Q: What does ωB97M-V//ωB97X-D3(BJ) give for the gas-phase dissociative ionization e⁻ + InMe(OiPr) → InMe⁺ + OiPr + 2 e⁻ (remark: not checked against measurements)?
A: The thermochemical threshold energy at 0 K is 9.30 eV.

Task: estimate the r2SCAN+rVV10//PBE0-D3(BJ) result for the gas-phase reaction Ru(acac)3 → Ru(acac)2(CH3) + CH3C(O)CHCO (acac: acetylacetonate) (remark: not checked against measurements).
Answer: reaction enthalpy at 298 K 244.8 kJ/mol

Task: estimate the harmonic transition-state theory on RPBE//rev-vdW-DF2 result for the reaction Ru(Me-amd)2(CO)2* → Ru(Me-amd)(CO)2* + Me-amd* on Ru/Si-terminated CsCl-type RuSi(110) (Me-amd: N,N'-dimethylacetamidinate) (remark: DFT didn't follow the whole path).
Answer: log10 of the backward rate constant in s⁻¹ (300 °C, per site at unit coverages) -10.1 and log10 of the reaction probability per collision from the gas (300 °C) -25.2

Task: estimate the r2SCAN+rVV10 result for the etch step (*Si)2Si(OH)2 + H2O(g) + NH3(g) → (*Si)Si(OH)3 + *SiH + NH3(g) (H2O breaking the Si-Si back bond, with NH3 as the proton's relay; once the site has reacted with 1 H2O) on Si(111):H with one H per top Si (in-plane supercell area: 1.15 nm2) (remark: not checked against measurements).
Answer: co-adsorption energy of both molecules before reaction (negative if bound) -0.98 eV, reaction energy (from the separated reactants to the separated products) -0.79 eV, reaction energy (from the separated reactants to the adsorbed products, before desorption) -1.37 eV and desorption energy of the gaseous product 0.58 eV

Task: estimate the r2SCAN result for an O atom (bonded to 1 In, 1 Ga and 2 Zn; 2.81 Å from the defect) at an O vacancy holding two H (charge +2; as one H on metal and a hydroxyl; the missing O was bonded to 3 In and 1 Zn; nearest metals Zn at 1.9 Å, In at 2.0 Å, In at 2.3 Å, In at 2.9 Å and Zn at 3.7 Å) in a-InGaZnO (In:Ga:Zn = 1:1:2) (remark: such values missed their lab check; a learned potential made the glass).
Answer: quadrupole coupling C_Q of ¹⁷O -2.30 MHz and field-gradient asymmetry η 0.57

Task: estimate the r2SCAN + Landauer transport result for the bcc Mo(110) / 15 atomic planes of O-terminated monoclinic MoO2(010) / bcc Mo(110) junction (listed from the bottom up, matched at 12:3:12 surface cells, strained by up to 2.8%, each crystal's close-packed rows turned from the last one's by 12° then 12°) (remark: this method missed its lab check on sharp joins of pure metals; an idealized interface; a layer is distorted or partly rebuilt).
Answer: specific resistance 5.78 fΩ m², mean electron reflection probability 87.1 % and Landauer conductance per area 0.1506 ×10¹⁵ S/m²

Q: What does transition-state theory on optB88-vdW//r2SCAN+rVV10 give for the reaction Ru(tmm)(CO)3 → Ru(tmm)(CO)2* + CO (Ru(tmm)(CO)3 = tricarbonyl(trimethylenemethane)ruthenium) at a full inhibitor layer of butylphosphonic acid (bound by BuPO3H2 + OH* → PC4H10O3* + H2O; 5.4 per nm²), less one molecule per cell, on amorphous Al2O3 with 7.2 OH/nm² (supercell area 1.11 nm², p_gas = 10 Pa) (remark: not checked against measurements; a structure isn't fully relaxed; from a constrained structure, not a true saddle; one patch of a glass that a learned potential made; other bonds change too; the final products' energy is unknown; the reference layer relaxed to a lower form; the slab has a lower form; with estimated vibrations)?
A: The log10 of the net rate per site in s⁻¹, ignoring competing reactions (150 °C) is -68.0, the log10 of the net rate per site in s⁻¹, ignoring competing reactions (250 °C) is -55.0 and the log10 of the net rate per site in s⁻¹, ignoring competing reactions (350 °C) is -46.2.

Task: estimate the ωB97X-D3(BJ) result for the transition state of the gas-phase ligand exchange MoOCl4 + Al(CH3)3 → MoO(CH3)Cl3 + Al(CH3)2Cl (singlet path, step 2 of 2).
Answer: Al-Cl distance (bond that the reaction forms) 2.17 Å and Al-Cl Mayer bond order (bond that the reaction forms) 0.83

Task: estimate the r2SCAN on HSE06 geometries result for the Zn(Ga)-H(i) complex in GaInO4Zn (P2/m, monoclinic) (Ga and Zn ordered in rows, charge +1, spin 1/2, about C1 symmetry, nucleus: O with 1 Ga at 1.94 Å and 2 Zn at 2.05 to 2.06 Å, with the most spin) (remark: in a test radical the isotropic part was over 25% off the all-electron value).
Answer: isotropic ¹⁷O hyperfine coupling a -61.2 MHz and axial ¹⁷O hyperfine coupling b (A∥ = a + 2b) -72.9 MHz

Task: estimate the optB88-vdW//r2SCAN+rVV10 result for the reaction MoCl4* + H2 → MoHCl3* + HCl on non-crystalline TiO2 with 4.1 OH nm⁻², on which O-H* + MoCl5 → O-MoCl4* + HCl has taken place (1.46 nm² periodic slab model) (remark: not checked against measurements; one patch of a glass that a learned potential made).
Answer: activation barrier (from the adsorbed state) 1.27 eV, transition-state energy (relative to the separated reactants) 1.15 eV, reaction energy (from the separated reactants to the adsorbed products) 1.05 eV, reaction energy (from the separated reactants to the separated products) 1.63 eV, reaction energy (from the separated reactants to the separated products, with the surface annealed) 1.11 eV and desorption energy of the gaseous product 0.58 eV

Task: estimate the RPBE on rescaled r2SCAN geometries result for an unsupported 0.31-nm-thick nanosheet with (010) faces, made of RhSi (Pnma, orthorhombic) (at 300 K, for charge transport in the [100] direction in a slab of 2 atomic planes) (remark: not checked against measurements; very sensitive to the Fermi level).
Answer: ballistic conductance per width (Fermi level shifted by -0.2 eV) 2.52 G₀/nm, ballistic conductance per width (Fermi level shifted by -0.1 eV) 2.42 G₀/nm, ballistic conductance per width (Fermi level shifted by +0.1 eV) 1.57 G₀/nm and ballistic conductance per width (Fermi level shifted by +0.2 eV) 2.19 G₀/nm

Q: What does r2SCAN with a full core hole give for an O atom (neighbours Ga at 1.97 Å (which has 5 O), In at 2.10 Å (5 O), In at 2.29 Å (5 O), In at 2.33 Å (5 O)) in indium gallium oxide (amorphous, 1 In per 1 Ga) (defect-free melt-quenched model 1, after rearrangement to a lower-energy configuration, 1 eV broadening, energies calibrated against the measured peak of ZnO) (remark: not checked against measurements; a learned potential made the glass)?
A: The peak cross-section of the O K-edge absorption (1st of 4 peaks) is 0.86 Mb, the peak cross-section of the O K-edge absorption (2nd of 4 peaks) is 0.91 Mb, the peak cross-section of the O K-edge absorption (3rd of 4 peaks) is 0.74 Mb and the peak cross-section of the O K-edge absorption (4th of 4 peaks) is 0.76 Mb.